Computed values

An O atom (bonded to 2 In and 2 Zn; 2.89 Å from the defect) at interstitial H (charge -1; as H on metal; nearest metals Zn at 1.6 Å, In at 2.1 Å, Zn at 2.6 Å, Zn at 2.7 Å and Zn at 3.1 Å) in amorphous In-Ga-Zn oxide (In:Ga:Zn = 3:1:2) was studied in LAK on r²SCAN geometries (remark: such values missed their lab check; a learned potential made the glass; usually not the lowest form at this charge; the sign means little, as η is near 1), where its NQCC C_Q for ¹⁷O equals 3.65 MHz.

A Cuᵢ center in monoclinic hafnium(IV) oxide (No. 14) (spin state with total moment 0 μB for defect charge +3 and 1 μB for defect charge +2) was studied in HSE06, where its total mass-weighted distortion ΔQ (+3/+2) equals 1.95 amu^½ Å and its largest atomic displacement between the +3 and +2 charge states equals 0.10 Å.

the surface step CH₃C(CH)CHC(C)CH₂* + O* → CH₃C(C)CHC(C)CH₂* + OH* on the (101̄5) face of ruthenium was studied in harmonic transition-state theory on optB88-vdW//rev-vdW-DF2 (remark: the same calculation in rev-vdW-DF2 missed its lab check on barriers; a much lower path may exist), where its 200 °C forward rate constant per site at unit coverages, log10(k/s⁻¹) equals -6.5, its 300 °C forward rate constant per site at unit coverages, log10(k/s⁻¹) equals -3.1, its 400 °C forward rate constant per site at unit coverages, log10(k/s⁻¹) equals -0.7 and its log10 kb (s⁻¹ per site, unit coverages) at 300 °C equals -7.9.

Within scalar-relativistic LDA, a free pair of neutral zirconium and tin atoms (b = 0 trajectory on the lowest electronic state found, as a function of relative translational energy) (remark: not checked against measurements) is found to have a distance of closest approach at 1000 eV of 0.697 Å and a distance of closest approach at 3000 eV of 0.4929 Å.

An Irᵢ center in low quartz (silicon(IV) oxide) (charge +1, spin 1, about C2 symmetry, nucleus: O with 2 Si at 1.63 Å, 2.67 Å from the atom with the most spin, mean of 2 alike) was studied in HSE06, where its ¹⁷O A_iso equals -19.2 MHz, its anisotropic ¹⁷O hyperfine coupling constant b (A∥ = a + 2b) equals -4.45 MHz, its ¹⁷O NQCC equals -5.37 MHz, its EFG asymmetry parameter η equals 0.22, its Voronoi atomic spin population ρ equals 0.065 electrons and its l = 0 projected spin population in the atom's PAW sphere equals 0.004 electrons.

An O atom (neighbours Ga at 1.87 Å (which has 4 O), In at 2.12 Å (4 O), In at 2.13 Å (5 O); 2.5 Å from the defect) at an O vacancy (charge +1; the missing O was bonded to 3 In and 1 Zn; nearest metals In at 1.8 Å, Zn at 1.9 Å, In at 2.5 Å, In at 2.6 Å and Ga at 3.5 Å) in a-InGaZnO₄ was studied in LAK on r²SCAN geometries (remark: a learned potential made the glass; this form is never the stable one in HSE06), where its site-projected s spin magnetisation (PAW sphere) equals 0.006 electrons and its l = 1 projected spin population in the atom's PAW augmentation sphere equals 0.068 electrons.

An ordered monolayer of the alkene C8H7F9 (Si-H* + R-CH=CH2 → Si-CH2CH2R*, R = 1H,1H,2H,2H-perfluorohexyl) on (2×1) phase of H on Si(100) with all dimers doubly occupied (one H per dimer atom) was studied in r²SCAN+rVV10 on rev-vdW-DF2 geometries (remark: this kind of calculation missed its lab check), where its molecular surface concentration (2.26 or 3.38, whichever has the lower energy per molecule) equals 3.38 molecules/nm².

the gas-phase dissociative ionization e⁻ + RuH2Cl2 → RuHCl2 + H⁺ + 2 e⁻ was studied in PBE0-D3(BJ)//ωB97X-D3(BJ) (remark: not checked against measurements), where its thermodynamic threshold (T = 0 K) equals 15.98 eV.

SiH₃SiH₂SiH₂ on Br-covered, Si-terminated TiSi₂(111) (C54 phase, Br coverage 8.8 nm⁻²) (supercell area of 1.36 nm²) was studied in r²SCAN+rVV10//rev-vdW-DF2 (remark: the same calculation in rev-vdW-DF2 missed its lab check on clean surfaces; the surface itself rearranges; the layer rearranges into a higher form than its reference, and a lower one may exist; the layer has a lower arrangement that the search missed; the search may have missed a lower arrangement of the layer; may include a further rebuilding of the surface; the layer is metastable), where its formation energy relative to SiH₄(g) and H₂(g) equals 0.24 eV and its adsorption energy relative to that on the clean surface (positive = destabilized) equals 1.03 eV.

SiFI⁺ formation from gas-phase SiFBrI (e⁻ + SiFBrI → SiFI⁺ + Br + 2e⁻) was studied in PBE0-D3(BJ)//ωB97X-D3(BJ) (remark: not checked against measurements), where its thermodynamic threshold (T = 0 K) equals 11.66 eV.

Within LAK, a stack of amorphous HfO2 between W(110) electrodes (remark: one small model of the interface) is found to have a number of electrons gained by the electrode per unit interface area from Bader analysis of -1.74 per nm².

Within r2SCAN, Pd substituting for Ti at the I2 intrinsic stacking fault on (0001) in titanium (No. 194) (remark: this method missed its lab check; this method probably overstates the magnetism) is found to have a change in fault energy per 1% of sites, estimated for a dilute random solid solution of -18.6 mJ/m².